| Formula | Space group | Case | Theory | Result |
|---|---|---|---|---|
| ZrNbN2 | P-6m2 | +4.5% uniaxial strain along [11-20] | DFT (LDA) | density of states within about 0.2 eV of the Fermi energy 0.418 states/eV per atom; mean magnitude of the group velocity on the Fermi surface 4.375 10⁵ m/s; E(ε) − E(0) 29.82 meV/atom; tension-positive uniaxial stress 18.90 GPa |
| ScInSiGeO7 | P1 | - | MACE-MPA-0 (machine-learned potential) | formation energy -2.5 eV per atom |